Compound & Symmetry & Case & Method & Remark & Result \\
\hline
silicon carbide & P63mc, no. 186 & Cl on C's site at the Si core of the basal 90° Shockley partial, 4H polytype, Burgers vector 1/3⟨1-100⟩, line along ⟨11-20⟩, glide plane (0001), core structure: glide set, with the double-period reconstruction, one defect per 12.3 Å of line & r2SCAN & this method missed its lab check in Si & dislocation binding energy for a Fermi level 0.48 eV above the valence band maximum, positive if attractive 1.51 eV; dislocation binding energy for a Fermi level 2.4 eV above the valence band maximum, positive if attractive 1.80 eV \\
gallium nitride & P63mc, no. 186 & Sc on Ga's site at the threading mixed (a+c) dislocation, b = 1/3⟨11-23⟩, line direction [0001], slip plane (1-100), lowest-energy core found, one defect every 10.4 Å along the line & dielectric-dependent r2SCAN hybrid on r2SCAN geometries & the same calculation in r2SCAN missed its lab check in Si; may not be converged with the cell's size & binding energy to the dislocation in charge state 0 (positive = attractive) 1.40 eV \\